- Cl4F4K3Rb [#38]: r2SCAN meta-GGA (remark: doubtful) directionally averaged hole effective mass (harmonic mean) 3.401 m0
- CsI6InTlY [#146]: GGA-PBEsol directionally averaged hole effective mass (harmonic mean) 0.761 m0, VRH shear modulus G 2.06 GPa, Young's modulus (Voigt–Reuss–Hill average) 5.82 GPa, elastic stiffness c11 14.69 GPa, elastic stiffness c12 12.88 GPa, elastic stiffness c13 9.27 GPa
- BeBiNa [#194]: MS2 directionally averaged hole effective mass (harmonic mean) 0.198 m0
- Be3HgS3Se [#160]: PBEsol+D3(BJ) directionally averaged hole effective mass (harmonic mean) 0.647 m0
- Al5As2Sb3 [I-4m2]: GGA-PBEsol directionally averaged hole effective mass (harmonic mean) 0.197 m0, VRH shear modulus G 32.10 GPa, Young's modulus (Voigt–Reuss–Hill average) 81.74 GPa, elastic stiffness c11 109.7 GPa, elastic stiffness c12 26.21 GPa
- NaSTl [#156]: HLE17 directionally averaged hole effective mass (harmonic mean) 1.012 m0
- AsF4O4Sb3 [#1]: rVV10 directionally averaged hole effective mass (harmonic mean) 1.886 m0, VRH shear modulus G 10.81 GPa, Young's modulus (Voigt–Reuss–Hill average) 26.65 GPa, largest normal-mode wavenumber at the simulation cell's Brillouin-zone center 679.1 cm^-1, AsOF–SbOF mixing energy (P21 endmembers as reference) 4.151 meV atom⁻¹, Hill-averaged Poisson ratio 0.232
- C2N2NiSSe [#8]: AM05+U+SOC (remark: doubtful) directionally averaged hole effective mass (harmonic mean) 0.802 m0
- AgCl6GeK [#216]: LDA+SOC directionally averaged hole effective mass (harmonic mean) 1.197 m0
- Ge2SSe3 [#8]: HSE06+D3(BJ) (remark: doubtful) directionally averaged hole effective mass (harmonic mean) 0.551 m0
- O4PtSi [#10]: GGA-PBEsol directionally averaged hole effective mass (harmonic mean) 1.098 m0, VRH shear modulus G 122.2 GPa, Young's modulus (Voigt–Reuss–Hill average) 318.8 GPa, Hill-averaged Poisson ratio 0.304, aggregate compressional wave velocity VP 7.144 km s⁻¹
- CdMg3S2Te2 [#35]: DFT-LDA directionally averaged hole effective mass (harmonic mean) 0.462 m0, VRH shear modulus G 14.97 GPa, Young's modulus (Voigt–Reuss–Hill average) 40.80 GPa, largest normal-mode wavenumber at the simulation cell's Brillouin-zone center 325.6 cm^-1, Mg3CdTe4–Mg3CdS4 mixing energy (P-43m endmembers as reference) 42.94 meV atom⁻¹, Hill-averaged Poisson ratio 0.363
- GeI2SeSr4 [#10]: HSE06 hybrid DFT (remark: doubtful) directionally averaged hole effective mass (harmonic mean) 0.426 m0
- Al3As2CuSe2 [#115]: GGA-PBEsol directionally averaged hole effective mass (harmonic mean) 0.348 m0, VRH shear modulus G 33.48 GPa, Young's modulus (Voigt–Reuss–Hill average) 87.07 GPa, elastic stiffness c11 128.4 GPa, elastic stiffness c12 34.03 GPa
- BeMgSe2 [#122]: DFT-LDA directionally averaged hole effective mass (harmonic mean) 0.466 m0, VRH shear modulus G 28.39 GPa, Young's modulus (Voigt–Reuss–Hill average) 74.37 GPa, elastic stiffness c11 98.85 GPa, elastic stiffness c12 51.26 GPa, elastic stiffness c13 53.83 GPa
- ScNbO4 [Cmc21]: r2SCAN+rVV10 (remark: doubtful) directionally averaged hole effective mass (harmonic mean) 2.227 m0